Relaxed structures from a DFT study of C at the coincidence interface of Ir(111) with N-terminated WC-type TaN(0001)

They can include metastable forms and reference structures, such as a clean host or a free molecule. Learned potentials proposed many of the starting structures, and made any amorphous part.

A periodic cell (CIr93N52Ta39), relaxed in r2SCAN with the first 42 atoms held:
185
Lattice="10.8748 0 0 -5.4374 9.4178 0 -0.4424 0.3898 22.8331" pbc="T T T"
Ta 2.518 2.429 19.241
Ta 5.437 3.144 19.211
Ta 8.373 3.817 19.227
Ta 0.431 4.548 19.25
Ta 3.359 5.335 19.235
Ta 6.307 6.026 19.199
Ta -1.634 6.714 19.235
Ta -3.7 8.926 19.242
Ta 7.546 0.942 19.285
Ta -0.363 1.655 19.287
Ta 1.271 7.481 19.29
Ta 4.24 8.224 19.278
Ta -0.823 9.672 19.267
N 5.052 4.891 20.339
N -2.933 5.482 20.339
N 4.171 2.059 20.404
N 7.041 2.669 20.366
N -0.926 3.288 20.415
N 2.119 4.188 20.413
N -0.013 6.172 20.416
N 3.01 7.044 20.401
N 6.004 7.678 20.366
N -2.02 8.349 20.378
N 9.274 0.473 20.512
N 1.413 1.151 20.454
N 0.789 9.212 20.477
Ir 5.238 0.463 22.201
Ir -0.283 5.341 22.249
Ir -0.427 0.524 22.306
Ir 2.227 0.54 22.324
Ir 7.886 0.484 22.339
Ir 3.841 2.701 22.312
Ir 6.597 2.845 22.31
Ir -1.568 2.986 22.341
Ir 2.414 5.045 22.276
Ir 5.122 5.132 22.324
Ir -3.023 5.276 22.327
Ir 3.671 7.456 22.255
Ir -4.503 7.576 22.338
Ir -1.763 7.695 22.265
Ir 1.035 7.58 22.386
Ir 1.052 2.857 22.463
Ir -1.257 8.759 1.633
Ir 0.112 1.696 1.714
Ir 2.854 1.656 1.703
Ir 5.595 1.66 1.653
Ir 8.309 1.709 1.673
Ir 4.216 3.997 1.662
Ir 6.931 4.043 1.65
Ir -1.233 4.092 1.68
Ir 1.479 4.054 1.696
Ir -2.615 6.419 1.659
Ir 0.097 6.42 1.669
Ir 2.831 6.352 1.662
Ir 5.531 6.366 1.66
Ir -4.006 8.739 1.682
Ir 4.196 8.734 1.68
Ir 1.494 8.753 1.672
Ir 1.475 0.908 3.911
Ir 4.205 0.89 3.862
Ir 6.918 0.897 3.874
Ir 9.626 0.909 3.903
Ir 2.843 3.237 3.872
Ir 5.562 3.243 3.875
Ir 0.11 3.272 3.895
Ir 8.268 3.261 3.877
Ir -1.255 5.622 3.891
Ir 1.481 5.603 3.891
Ir 4.192 5.59 3.878
Ir 6.901 5.602 3.878
Ir -2.607 7.966 3.884
Ir 0.122 7.979 3.882
Ir 2.844 7.96 3.865
Ir 5.541 7.954 3.888
Ir 0.114 0.119 6.097
Ir 2.84 0.119 6.093
Ir 5.561 0.121 6.109
Ir 8.27 0.111 6.103
Ir -1.254 2.483 6.116
Ir 1.465 2.48 6.116
Ir 4.189 2.464 6.098
Ir 6.91 2.472 6.106
Ir -2.61 4.833 6.11
Ir 0.106 4.84 6.109
Ir 2.813 4.827 6.102
Ir 5.542 4.802 6.12
Ir -3.963 7.172 6.095
Ir -1.236 7.2 6.079
Ir 1.464 7.193 6.082
Ir 4.198 7.172 6.086
Ir 0.065 1.7 8.309
Ir 2.817 1.702 8.323
Ir 5.556 1.704 8.342
Ir 8.227 1.67 8.322
Ir 4.152 4.005 8.301
Ir 6.892 4.032 8.319
Ir 1.416 4.053 8.342
Ir 5.562 6.349 8.315
Ir 0.139 6.417 8.288
Ir 2.785 6.412 8.253
Ir -2.546 6.464 8.294
Ir 4.206 8.718 8.291
Ir -3.96 8.761 8.298
Ir -1.208 8.8 8.321
Ir -1.301 4.094 8.359
Ir 1.459 8.71 8.36
Ir 1.407 0.91 10.448
Ir 3.838 5.479 10.385
Ir -2.517 8.087 10.442
Ir 9.573 0.818 10.46
Ir 4.198 1.092 10.501
Ir 8.009 3.08 10.531
Ir -0.115 3.269 10.489
Ir 2.584 3.259 10.542
Ir 7.254 5.602 10.495
Ir -0.908 5.939 10.491
Ir 2.908 7.878 10.456
Ir 5.63 7.916 10.457
Ir 6.838 0.69 10.552
C 5.52 5.094 11.146
N 0.01 6.253 12.24
N 4.284 1.919 12.312
N 7.169 2.673 12.309
N 2.175 4.059 12.317
N 2.95 7.032 12.279
N 0.908 9.205 12.278
N 9.305 0.512 12.411
N 1.306 1.146 12.419
N -0.695 3.297 12.383
N 5.177 4.764 12.378
N -2.953 5.529 12.391
N 5.871 7.731 12.422
N -2.103 8.393 12.36
Ta 1.271 7.467 13.424
Ta -0.791 9.623 13.45
Ta 7.565 0.959 13.488
Ta 2.591 2.397 13.48
Ta 5.5 3.078 13.53
Ta 8.434 3.837 13.485
Ta 0.485 4.599 13.453
Ta 3.373 5.315 13.49
Ta -1.629 6.715 13.477
Ta 4.193 8.186 13.514
Ta -3.714 8.907 13.537
Ta -0.359 1.675 13.559
Ta 6.311 6.048 13.588
N 0.04 6.258 14.949
N 9.226 0.465 15.009
N 1.306 1.193 15.007
N 4.218 1.908 14.972
N 7.153 2.626 14.974
N -0.798 3.358 14.991
N 2.134 4.103 14.956
N 5.048 4.816 14.972
N -2.88 5.528 14.982
N 2.95 6.992 14.959
N 5.885 7.716 15.015
N -2.048 8.429 14.981
N 0.861 9.155 14.957
Ta 7.56 0.942 16.388
Ta -0.381 1.673 16.405
Ta 2.544 2.404 16.374
Ta 5.467 3.12 16.365
Ta 8.404 3.838 16.37
Ta 0.452 4.572 16.361
Ta 3.371 5.303 16.362
Ta 6.306 6.021 16.379
Ta -1.63 6.743 16.362
Ta 1.284 7.472 16.362
Ta 4.208 8.198 16.391
Ta -3.724 8.922 16.387
Ta -0.801 9.641 16.367
N 5.033 4.822 17.743
N -2.886 5.531 17.746
N 9.238 0.463 17.814
N 1.297 1.197 17.782
N 4.208 1.921 17.766
N 7.139 2.619 17.764
N -0.805 3.354 17.774
N 2.108 4.102 17.76
N 0.037 6.262 17.774
N 2.94 6.999 17.777
N 5.889 7.723 17.767
N -2.041 8.443 17.764
N 0.865 9.161 17.803

A periodic cell (CIr92N52Ta39), relaxed in r2SCAN with the first 42 atoms held:
184
Lattice="10.8748 0 0 -5.4374 9.4178 0 -0.4424 0.3898 22.8331" pbc="T T T"
Ta 2.518 2.429 19.241
Ta 5.437 3.144 19.211
Ta 8.373 3.817 19.227
Ta 0.431 4.548 19.25
Ta 3.359 5.335 19.235
Ta 6.307 6.026 19.199
Ta -1.634 6.714 19.235
Ta -3.7 8.926 19.242
Ta 7.546 0.942 19.285
Ta -0.363 1.655 19.287
Ta 1.271 7.481 19.29
Ta 4.24 8.224 19.278
Ta -0.823 9.672 19.267
N 5.052 4.891 20.339
N -2.933 5.482 20.339
N 4.171 2.059 20.404
N 7.041 2.669 20.366
N -0.926 3.288 20.415
N 2.119 4.188 20.413
N -0.013 6.172 20.416
N 3.01 7.044 20.401
N 6.004 7.678 20.366
N -2.02 8.349 20.378
N 9.274 0.473 20.512
N 1.413 1.151 20.454
N 0.789 9.212 20.477
Ir 5.238 0.463 22.201
Ir -0.283 5.341 22.249
Ir -0.427 0.524 22.306
Ir 2.227 0.54 22.324
Ir 7.886 0.484 22.339
Ir 3.841 2.701 22.312
Ir 6.597 2.845 22.31
Ir -1.568 2.986 22.341
Ir 2.414 5.045 22.276
Ir 5.122 5.132 22.324
Ir -3.023 5.276 22.327
Ir 3.671 7.456 22.255
Ir -4.503 7.576 22.338
Ir -1.763 7.695 22.265
Ir 1.035 7.58 22.386
Ir 1.052 2.857 22.463
Ir -1.243 8.764 1.642
Ir 0.121 1.71 1.727
Ir 2.864 1.667 1.713
Ir 5.606 1.667 1.656
Ir 8.32 1.719 1.676
Ir 4.225 4.008 1.67
Ir 6.939 4.048 1.654
Ir -1.222 4.098 1.683
Ir 1.496 4.07 1.7
Ir -2.607 6.424 1.663
Ir 0.109 6.424 1.68
Ir 2.847 6.367 1.673
Ir 5.54 6.376 1.669
Ir -3.996 8.747 1.691
Ir 4.206 8.745 1.688
Ir 1.507 8.76 1.684
Ir 1.492 0.92 3.92
Ir 4.224 0.903 3.877
Ir 6.932 0.914 3.884
Ir 9.64 0.924 3.909
Ir 0.131 3.291 3.905
Ir 2.861 3.251 3.886
Ir 5.579 3.259 3.88
Ir 8.288 3.281 3.89
Ir -1.235 5.642 3.894
Ir 1.497 5.617 3.922
Ir 4.211 5.607 3.902
Ir 6.925 5.622 3.885
Ir -2.581 7.982 3.89
Ir 0.145 7.984 3.906
Ir 2.859 7.982 3.89
Ir 5.558 7.968 3.904
Ir 0.14 0.14 6.105
Ir 2.864 0.139 6.106
Ir 5.596 0.124 6.12
Ir 8.289 0.12 6.116
Ir -1.241 2.501 6.137
Ir 1.488 2.507 6.119
Ir 4.219 2.504 6.111
Ir 6.938 2.495 6.095
Ir -2.585 4.847 6.131
Ir 5.577 4.834 6.123
Ir 0.13 4.864 6.128
Ir 2.847 4.853 6.127
Ir -3.939 7.199 6.107
Ir -1.219 7.208 6.113
Ir 1.495 7.2 6.129
Ir 4.213 7.197 6.112
Ir 0.107 1.749 8.328
Ir 2.839 1.742 8.329
Ir 5.516 1.692 8.297
Ir 8.327 1.679 8.333
Ir 4.161 4.059 8.336
Ir 5.581 6.374 8.337
Ir -2.544 6.464 8.344
Ir 0.155 6.452 8.347
Ir -3.93 8.796 8.295
Ir -1.164 8.819 8.348
Ir 4.219 8.754 8.321
Ir -1.218 4.148 8.364
Ir 1.459 4.098 8.369
Ir 6.951 4.099 8.431
Ir 2.848 6.396 8.37
Ir 1.51 8.719 8.46
C 6.91 2.475 9.491
Ir -2.497 8.122 10.442
Ir 9.679 0.824 10.512
Ir 1.456 0.979 10.452
Ir 4.18 1.082 10.509
Ir -0.087 3.29 10.513
Ir 2.678 3.355 10.516
Ir 4.383 5.424 10.528
Ir -1.029 5.885 10.522
Ir 2.983 7.846 10.505
Ir 5.647 7.953 10.456
Ir 7.082 5.734 10.551
Ir 7.002 0.966 10.764
N -0.028 6.226 12.233
N 4.231 1.881 12.315
N 7.065 2.5 12.31
N -0.845 3.313 12.323
N 2.139 4.045 12.297
N 5.006 4.765 12.301
N -2.945 5.447 12.302
N 2.899 7.055 12.312
N 0.852 9.222 12.312
N 9.299 0.46 12.424
N 1.304 1.118 12.423
N 5.856 7.771 12.42
N -2.137 8.379 12.378
Ta 0.443 4.551 13.425
Ta 3.349 5.319 13.44
Ta 1.218 7.458 13.426
Ta 7.553 0.924 13.513
Ta -0.378 1.687 13.522
Ta 2.556 2.384 13.486
Ta 5.463 3.102 13.463
Ta 8.35 3.78 13.46
Ta 6.264 5.985 13.466
Ta -1.668 6.676 13.453
Ta 4.175 8.167 13.534
Ta -0.823 9.603 13.468
Ta -3.737 8.886 13.558
N 2.114 4.09 14.943
N 5.037 4.816 14.95
N -2.911 5.504 14.949
N 0.017 6.235 14.931
N 9.217 0.455 15.014
N 1.281 1.189 15.004
N 4.2 1.903 14.96
N 7.126 2.611 14.975
N -0.816 3.34 14.967
N 2.928 6.979 14.965
N 5.865 7.694 14.994
N -2.068 8.41 14.984
N 0.841 9.137 14.974
Ta 5.452 3.114 16.349
Ta 3.357 5.294 16.349
Ta 7.546 0.934 16.398
Ta -0.394 1.665 16.397
Ta 2.53 2.398 16.37
Ta 8.386 3.829 16.353
Ta 0.435 4.561 16.35
Ta 6.291 6.01 16.35
Ta -1.651 6.727 16.352
Ta 1.268 7.458 16.364
Ta 4.197 8.186 16.392
Ta -3.738 8.91 16.387
Ta -0.817 9.633 16.371
N 5.026 4.819 17.732
N -2.902 5.523 17.735
N 9.234 0.458 17.815
N 1.287 1.192 17.781
N 4.201 1.92 17.765
N 7.126 2.619 17.76
N -0.817 3.35 17.768
N 2.096 4.099 17.755
N 0.024 6.253 17.77
N 2.93 6.991 17.775
N 5.882 7.71 17.763
N -2.051 8.433 17.764
N 0.854 9.153 17.807

A periodic cell (CIr92N52Ta39), relaxed in r2SCAN with the first 42 atoms held:
184
Lattice="10.8748 0 0 -5.4374 9.4178 0 -0.4424 0.3898 22.8331" pbc="T T T"
Ta 2.518 2.429 19.241
Ta 5.437 3.144 19.211
Ta 8.373 3.817 19.227
Ta 0.431 4.548 19.25
Ta 3.359 5.335 19.235
Ta 6.307 6.026 19.199
Ta -1.634 6.714 19.235
Ta -3.7 8.926 19.242
Ta 7.546 0.942 19.285
Ta -0.363 1.655 19.287
Ta 1.271 7.481 19.29
Ta 4.24 8.224 19.278
Ta -0.823 9.672 19.267
N 5.052 4.891 20.339
N -2.933 5.482 20.339
N 4.171 2.059 20.404
N 7.041 2.669 20.366
N -0.926 3.288 20.415
N 2.119 4.188 20.413
N -0.013 6.172 20.416
N 3.01 7.044 20.401
N 6.004 7.678 20.366
N -2.02 8.349 20.378
N 9.274 0.473 20.512
N 1.413 1.151 20.454
N 0.789 9.212 20.477
Ir 5.238 0.463 22.201
Ir -0.283 5.341 22.249
Ir -0.427 0.524 22.306
Ir 2.227 0.54 22.324
Ir 7.886 0.484 22.339
Ir 3.841 2.701 22.312
Ir 6.597 2.845 22.31
Ir -1.568 2.986 22.341
Ir 2.414 5.045 22.276
Ir 5.122 5.132 22.324
Ir -3.023 5.276 22.327
Ir 3.671 7.456 22.255
Ir -4.503 7.576 22.338
Ir -1.763 7.695 22.265
Ir 1.035 7.58 22.386
Ir 1.052 2.857 22.463
Ir 0.121 1.702 1.723
Ir 2.861 1.66 1.715
Ir 5.602 1.663 1.658
Ir 8.316 1.713 1.68
Ir 4.222 4 1.672
Ir 6.938 4.047 1.652
Ir -1.225 4.096 1.688
Ir 1.489 4.056 1.701
Ir -2.612 6.421 1.679
Ir 0.116 6.421 1.694
Ir 2.839 6.355 1.665
Ir 5.538 6.37 1.663
Ir -3.997 8.743 1.694
Ir 4.203 8.738 1.688
Ir -1.246 8.766 1.659
Ir 1.501 8.757 1.681
Ir 1.492 0.921 3.928
Ir 4.223 0.907 3.892
Ir 6.93 0.907 3.886
Ir 9.636 0.916 3.912
Ir 0.126 3.281 3.913
Ir 2.859 3.25 3.895
Ir 5.572 3.254 3.882
Ir 8.28 3.268 3.888
Ir -1.236 5.627 3.908
Ir 1.497 5.607 3.908
Ir 4.202 5.595 3.894
Ir 6.916 5.61 3.89
Ir -2.588 7.974 3.905
Ir 0.149 7.978 3.923
Ir 2.853 7.962 3.878
Ir 5.551 7.96 3.901
Ir 0.138 0.136 6.104
Ir 2.869 0.138 6.108
Ir 5.582 0.135 6.139
Ir 8.283 0.113 6.117
Ir -1.234 2.491 6.127
Ir 4.215 2.502 6.14
Ir 6.913 2.491 6.128
Ir -2.592 4.843 6.129
Ir 5.561 4.827 6.12
Ir 0.137 4.85 6.134
Ir -3.936 7.19 6.096
Ir -1.211 7.202 6.114
Ir 1.504 7.178 6.136
Ir 4.21 7.167 6.106
Ir 1.505 2.503 6.155
Ir 2.864 4.825 6.171
Ir 0.082 1.717 8.321
Ir 8.244 1.677 8.33
Ir 2.871 1.771 8.348
Ir 6.917 4.075 8.32
Ir 0.167 6.422 8.341
Ir 5.611 6.401 8.3
Ir -2.529 6.471 8.335
Ir 4.217 8.713 8.305
Ir -3.927 8.79 8.298
Ir -1.186 8.82 8.336
Ir 5.571 1.734 8.372
Ir -1.274 4.111 8.37
Ir 1.464 4.07 8.391
Ir 2.862 6.369 8.368
Ir 1.508 8.69 8.394
Ir 4.364 4.218 9.186
Ir 5.632 7.952 10.434
Ir -2.518 8.094 10.441
Ir 9.574 0.822 10.459
Ir 1.414 0.911 10.456
Ir 4.211 1.07 10.495
Ir 8.005 3.097 10.536
Ir -0.134 3.274 10.51
Ir 7.057 5.622 10.523
Ir -0.98 5.908 10.508
Ir 3 7.826 10.517
Ir 6.856 0.676 10.564
Ir 2.53 3.199 10.636
C 5.253 4.771 10.837
N 4.977 4.762 12.145
N -0.011 6.252 12.238
N 2.939 6.942 12.246
N 4.237 1.913 12.3
N 7.134 2.659 12.288
N 2.149 4.074 12.32
N -2.95 5.504 12.334
N 0.874 9.196 12.267
N 9.282 0.5 12.404
N 1.282 1.132 12.425
N -0.727 3.284 12.394
N 5.841 7.732 12.387
N -2.126 8.39 12.361
Ta 1.255 7.467 13.408
Ta -0.819 9.626 13.448
Ta 7.54 0.952 13.482
Ta 2.55 2.384 13.498
Ta 5.461 3.098 13.469
Ta 8.396 3.822 13.479
Ta 0.452 4.588 13.45
Ta 3.344 5.299 13.458
Ta 6.268 6 13.46
Ta -1.656 6.702 13.459
Ta 4.161 8.178 13.489
Ta -3.742 8.889 13.536
Ta -0.385 1.663 13.566
N 5.038 4.812 14.909
N 0.02 6.253 14.94
N 2.929 6.99 14.947
N 0.843 9.152 14.95
N 9.206 0.455 15.002
N 1.285 1.184 15.008
N 4.204 1.906 14.956
N 7.128 2.624 14.957
N -0.82 3.35 14.992
N 2.103 4.095 14.959
N -2.904 5.515 14.951
N 5.865 7.698 14.975
N -2.068 8.42 14.973
Ta 5.454 3.118 16.342
Ta 3.358 5.299 16.343
Ta 6.291 6.013 16.341
Ta 7.544 0.938 16.382
Ta -0.397 1.666 16.405
Ta 2.531 2.4 16.375
Ta 8.385 3.834 16.362
Ta 0.436 4.568 16.36
Ta -1.648 6.738 16.353
Ta 1.271 7.468 16.356
Ta 4.195 8.189 16.378
Ta -3.738 8.912 16.38
Ta -0.815 9.638 16.362
N 5.028 4.822 17.727
N -2.904 5.53 17.735
N 9.229 0.456 17.811
N 1.29 1.192 17.782
N 4.203 1.922 17.762
N 7.125 2.619 17.758
N -0.816 3.352 17.773
N 2.102 4.103 17.757
N 0.026 6.261 17.77
N 2.933 6.994 17.77
N 5.88 7.711 17.756
N -2.051 8.439 17.761
N 0.856 9.157 17.8

A periodic cell (CIr92N52Ta39), relaxed in r2SCAN with the first 42 atoms held:
184
Lattice="10.8748 0 0 -5.4374 9.4178 0 -0.4424 0.3898 22.8331" pbc="T T T"
Ta 2.518 2.429 19.241
Ta 5.437 3.144 19.211
Ta 8.373 3.817 19.227
Ta 0.431 4.548 19.25
Ta 3.359 5.335 19.235
Ta 6.307 6.026 19.199
Ta -1.634 6.714 19.235
Ta -3.7 8.926 19.242
Ta 7.546 0.942 19.285
Ta -0.363 1.655 19.287
Ta 1.271 7.481 19.29
Ta 4.24 8.224 19.278
Ta -0.823 9.672 19.267
N 5.052 4.891 20.339
N -2.933 5.482 20.339
N 4.171 2.059 20.404
N 7.041 2.669 20.366
N -0.926 3.288 20.415
N 2.119 4.188 20.413
N -0.013 6.172 20.416
N 3.01 7.044 20.401
N 6.004 7.678 20.366
N -2.02 8.349 20.378
N 9.274 0.473 20.512
N 1.413 1.151 20.454
N 0.789 9.212 20.477
Ir 5.238 0.463 22.201
Ir -0.283 5.341 22.249
Ir -0.427 0.524 22.306
Ir 2.227 0.54 22.324
Ir 7.886 0.484 22.339
Ir 3.841 2.701 22.312
Ir 6.597 2.845 22.31
Ir -1.568 2.986 22.341
Ir 2.414 5.045 22.276
Ir 5.122 5.132 22.324
Ir -3.023 5.276 22.327
Ir 3.671 7.456 22.255
Ir -4.503 7.576 22.338
Ir -1.763 7.695 22.265
Ir 1.035 7.58 22.386
Ir 1.052 2.857 22.463
Ir -1.254 8.743 1.645
Ir 2.855 1.642 1.711
Ir 5.595 1.646 1.658
Ir 0.11 1.689 1.73
Ir 8.304 1.698 1.681
Ir 1.476 4.042 1.701
Ir 4.212 3.984 1.666
Ir 6.93 4.032 1.654
Ir -1.236 4.081 1.684
Ir 2.829 6.341 1.666
Ir -2.617 6.406 1.665
Ir 0.098 6.405 1.683
Ir 5.527 6.355 1.666
Ir -4.003 8.721 1.702
Ir 1.491 8.738 1.684
Ir 4.186 8.718 1.698
Ir 1.476 0.884 3.918
Ir 4.207 0.869 3.883
Ir 6.911 0.872 3.889
Ir 9.615 0.888 3.914
Ir 2.839 3.217 3.884
Ir 5.555 3.223 3.886
Ir 8.261 3.244 3.888
Ir 0.106 3.251 3.902
Ir -1.256 5.603 3.919
Ir 1.474 5.578 3.916
Ir 4.183 5.565 3.889
Ir 6.902 5.586 3.884
Ir -2.6 7.946 3.891
Ir 0.12 7.944 3.92
Ir 2.828 7.931 3.894
Ir 5.538 7.921 3.909
Ir -1.264 2.447 6.111
Ir 4.188 2.439 6.122
Ir 6.902 2.442 6.123
Ir 1.455 2.453 6.127
Ir -2.606 4.808 6.142
Ir 0.095 4.815 6.143
Ir 2.798 4.796 6.143
Ir 5.544 4.783 6.116
Ir -3.955 7.146 6.112
Ir -1.238 7.147 6.143
Ir 1.444 7.131 6.149
Ir 4.176 7.13 6.101
Ir -5.331 9.499 6.081
Ir -2.598 9.504 6.11
Ir 0.115 9.483 6.147
Ir 2.815 9.483 6.122
Ir 0.047 1.633 8.285
Ir 8.203 1.626 8.335
Ir 2.826 1.688 8.328
Ir 4.165 3.975 8.346
Ir 6.88 4.008 8.345
Ir 5.563 6.313 8.327
Ir -3.968 8.743 8.279
Ir 4.197 8.667 8.284
Ir 5.554 1.647 8.355
Ir -1.304 4.028 8.358
Ir 1.378 4.016 8.38
Ir 2.806 6.302 8.363
Ir -2.568 6.408 8.38
Ir 1.476 8.631 8.396
Ir -1.216 8.724 8.364
Ir 0.091 6.35 8.988
Ir 1.4 0.924 10.441
Ir 5.62 7.905 10.438
Ir 9.552 0.764 10.451
Ir 4.2 1.09 10.506
Ir -0.134 3.131 10.463
Ir 7.993 3.108 10.519
Ir 2.643 3.309 10.539
Ir 4.368 5.384 10.509
Ir 7.056 5.628 10.532
Ir 2.979 7.755 10.47
Ir -2.589 8.122 10.456
Ir 6.86 0.647 10.563
C 0.067 6.319 10.788
N 0.052 6.299 12.046
N 4.261 1.94 12.296
N 7.155 2.696 12.284
N -0.701 3.39 12.335
N 2.151 4.098 12.295
N 5.043 4.827 12.29
N -2.9 5.579 12.29
N 2.927 7.092 12.328
N -2.08 8.396 12.336
N 0.906 9.217 12.293
N 9.312 0.54 12.413
N 1.314 1.153 12.412
N 5.841 7.785 12.408
Ta 4.643 0.236 13.445
Ta 8.431 3.878 13.439
Ta 3.378 5.347 13.44
Ta 7.57 0.992 13.481
Ta -0.345 1.73 13.533
Ta 2.572 2.428 13.472
Ta 5.486 3.154 13.465
Ta 0.498 4.598 13.477
Ta 6.309 6.04 13.461
Ta -1.648 6.747 13.478
Ta 1.289 7.535 13.484
Ta 4.188 8.234 13.53
Ta -3.708 8.912 13.529
N 2.134 4.12 14.949
N 5.054 4.84 14.943
N -2.883 5.547 14.941
N 0.043 6.284 14.914
N 9.234 0.496 15.005
N 1.302 1.214 14.998
N 4.221 1.936 14.952
N 7.151 2.659 14.951
N -0.783 3.384 14.969
N 2.954 7.025 14.971
N 5.889 7.73 14.99
N -2.053 8.444 14.968
N 0.867 9.185 14.961
Ta 5.469 3.14 16.343
Ta 6.307 6.036 16.347
Ta -1.631 6.758 16.348
Ta 7.562 0.967 16.383
Ta -0.379 1.692 16.396
Ta 2.546 2.42 16.367
Ta 8.404 3.858 16.35
Ta 0.454 4.592 16.355
Ta 3.375 5.321 16.351
Ta 1.285 7.49 16.369
Ta 4.213 8.214 16.39
Ta -3.723 8.935 16.379
Ta -0.802 9.661 16.364
N 5.038 4.835 17.731
N -2.891 5.542 17.732
N 9.239 0.475 17.812
N 1.297 1.206 17.779
N 4.21 1.934 17.761
N 7.137 2.636 17.755
N -0.807 3.368 17.768
N 2.11 4.114 17.756
N 0.034 6.272 17.773
N 2.942 7.008 17.777
N 5.893 7.726 17.761
N -2.04 8.451 17.76
N 0.864 9.174 17.803

A slab (CIr93N52Ta39), relaxed in r2SCAN with the first 42 atoms held:
185
Lattice="10.8748 0 0 -5.4374 9.4178 0 0 0 33.91" pbc="T T F"
Ta 2.518 2.429 13.333
Ta 5.437 3.144 13.303
Ta 8.373 3.817 13.319
Ta 0.431 4.548 13.342
Ta 3.359 5.335 13.327
Ta 6.307 6.026 13.291
Ta -1.634 6.714 13.327
Ta -3.7 8.926 13.334
Ta 4.614 0.254 13.359
Ta 7.546 0.942 13.377
Ta -0.363 1.655 13.379
Ta 1.271 7.481 13.382
Ta 4.24 8.224 13.37
N 5.052 4.891 14.431
N -2.933 5.482 14.431
N 1.413 1.151 14.546
N 4.171 2.059 14.496
N 7.041 2.669 14.458
N -0.926 3.288 14.507
N 2.119 4.188 14.505
N -0.013 6.172 14.508
N 3.01 7.044 14.493
N 6.004 7.678 14.458
N -2.02 8.349 14.47
N 9.274 0.473 14.604
N 0.789 9.212 14.569
Ir 5.238 0.463 16.293
Ir -0.283 5.341 16.341
Ir 3.671 7.456 16.347
Ir 2.227 0.54 16.417
Ir 7.886 0.484 16.431
Ir 10.448 0.524 16.398
Ir 3.841 2.701 16.404
Ir 6.597 2.845 16.402
Ir -1.568 2.986 16.433
Ir 2.414 5.045 16.368
Ir 5.122 5.132 16.416
Ir -3.023 5.276 16.419
Ir 6.372 7.576 16.43
Ir -1.763 7.695 16.357
Ir 1.035 7.58 16.478
Ir 1.052 2.857 16.555
N 9.226 0.483 6.527
N 1.279 1.205 6.517
N 4.205 1.928 6.51
N 7.135 2.653 6.512
N -0.811 3.379 6.517
N 2.118 4.103 6.511
N 5.044 4.825 6.499
N -2.903 5.549 6.502
N 0.025 6.276 6.518
N 2.954 7.001 6.521
N 5.879 7.722 6.51
N -2.07 8.447 6.513
N 0.858 9.174 6.527
Ta 4.619 0.231 7.511
Ta 7.551 0.957 7.52
Ta -0.394 1.684 7.52
Ta 2.531 2.405 7.506
Ta 5.458 3.126 7.494
Ta 8.393 3.853 7.498
Ta 0.45 4.579 7.508
Ta 3.373 5.303 7.5
Ta 6.297 6.027 7.487
Ta -1.647 6.752 7.499
Ta 1.284 7.479 7.519
Ta 4.206 8.208 7.516
Ta -3.747 8.929 7.505
N 9.227 0.471 9.108
N 1.277 1.196 9.098
N 4.204 1.915 9.088
N 7.136 2.631 9.09
N -0.809 3.36 9.096
N 2.111 4.094 9.09
N 5.038 4.82 9.076
N -2.897 5.538 9.078
N 0.032 6.268 9.096
N 2.949 7.003 9.1
N 5.878 7.726 9.088
N -2.06 8.442 9.091
N 0.866 9.162 9.107
Ta 5.459 3.126 10.446
Ta 6.299 6.028 10.439
Ta 4.627 0.231 10.468
Ta 7.555 0.95 10.481
Ta -0.391 1.675 10.481
Ta 2.531 2.406 10.462
Ta 8.392 3.844 10.452
Ta 0.442 4.574 10.464
Ta 3.365 5.307 10.454
Ta -1.644 6.749 10.454
Ta 1.28 7.477 10.481
Ta 4.209 8.203 10.474
Ta -3.735 8.926 10.46
N 5.034 4.828 11.832
N -2.9 5.535 11.834
N 9.237 0.465 11.908
N 1.288 1.196 11.873
N 4.203 1.928 11.863
N 7.131 2.625 11.857
N -0.815 3.352 11.87
N 2.102 4.104 11.861
N 0.027 6.265 11.88
N 2.942 7.003 11.88
N 5.889 7.721 11.853
N -2.052 8.447 11.861
N 0.861 9.167 11.909
Ir 2.425 2.053 18.636
Ir 5.158 2.053 18.587
Ir 7.868 2.092 18.607
Ir 1.048 4.441 18.627
Ir 3.785 4.391 18.594
Ir 6.498 4.43 18.584
Ir -1.67 4.474 18.609
Ir 2.4 6.744 18.591
Ir -3.052 6.803 18.591
Ir -0.338 6.804 18.606
Ir 5.099 6.754 18.593
Ir -4.439 9.126 18.62
Ir -1.694 9.148 18.575
Ir 1.053 9.143 18.603
Ir 3.757 9.118 18.611
Ir -0.324 2.086 18.651
Ir 1.048 1.29 20.836
Ir 3.773 1.28 20.81
Ir 6.481 1.278 20.815
Ir 9.196 1.283 20.832
Ir 2.418 3.635 20.812
Ir 5.131 3.635 20.818
Ir 7.838 3.638 20.817
Ir -0.306 3.656 20.837
Ir -1.684 6.005 20.823
Ir 1.049 5.996 20.828
Ir 3.758 5.988 20.814
Ir 6.471 5.995 20.816
Ir 2.397 8.347 20.809
Ir 5.104 8.345 20.828
Ir -3.033 8.355 20.828
Ir -0.314 8.354 20.831
Ir 2.416 0.51 23.049
Ir 5.131 0.495 23.044
Ir 7.842 0.493 23.049
Ir 9.195 2.853 23.048
Ir -0.324 5.212 23.047
Ir 2.393 5.217 23.046
Ir 7.834 5.211 23.046
Ir 3.761 7.56 23.041
Ir 6.482 7.559 23.044
Ir 10.562 0.498 23.063
Ir 1.053 2.863 23.054
Ir 3.772 2.863 23.059
Ir 6.478 2.853 23.054
Ir 5.116 5.203 23.052
Ir -1.682 7.567 23.05
Ir 1.039 7.566 23.066
Ir -0.28 2.078 25.245
Ir 2.423 2.082 25.218
Ir 7.826 2.063 25.244
Ir -1.671 4.432 25.22
Ir -3.024 6.782 25.225
Ir 5.109 6.768 25.242
Ir 3.771 9.136 25.222
Ir -4.366 9.16 25.244
Ir 5.117 2.065 25.295
Ir 3.756 4.425 25.295
Ir 6.436 4.399 25.286
Ir 1.022 4.461 25.257
Ir -0.319 6.784 25.276
Ir 2.35 6.777 25.283
Ir -1.654 9.105 25.262
Ir 1.013 9.092 25.292
Ir 6.536 1.255 27.396
Ir 9.248 1.324 27.421
Ir 7.846 3.609 27.387
Ir -0.394 3.683 27.387
Ir -1.806 5.921 27.374
Ir 6.457 6.016 27.387
Ir 3.761 6.053 27.392
Ir -3.042 8.261 27.39
Ir 2.55 8.433 27.383
Ir 5.175 8.369 27.419
Ir 4.019 0.987 27.495
Ir 1.111 1.323 27.46
Ir 2.269 4.009 27.491
C 2.774 2.284 28.031
